Calculated properties

| Compound | Symmetry | System | Method | Shortest Ar-Al distance [Å] | Shortest Ar-Rh distance [Å] | Distance of Ar from the nearest ideal Rh site [Å] | Length of Ar's hop [Å] |
|---|---|---|---|---|---|---|---|
| rhodium aluminide (RhAl) | Pm3̄m, no. 221 | Ar hopping between interstitial positions, at the highest saddle for diffusion in three dimensions, Ar next to 4 Al and 2 Rh | r2SCAN | 2.16 | 2.16 | 1.56 | 1.20 |